DFT results

Within DFT-r2SCAN, ClLuO3Se [Pnma] (at 600 K) is found to have a lattice contribution to the thermal conductivity parallel to a of 0.68 W/mK, a κ_lat (b axis) of 1.9 W/mK and a LTC along the c-axis of 1.2 W/mK.

Within r2SCAN+rVV10, CuGaHg2Se4 [I-42m] (at 300 K) is found to have a phonon thermal conductivity (κph) of 1.0 W/mK, a lattice thermal conductivity κ_pure of isotopically pure material of 1.0 W/mK, a lattice thermal conductivity at a grain size of 100 nm of 0.83 W/mK, a lattice thermal diffusivity (D_lat) of 0.63 mm²/s, a volumetric heat capacity at constant volume of 1.59 MJ/(m³ K) and a heat-capacity-weighted anharmonic phonon linewidth as a percentage of frequency of 5.2.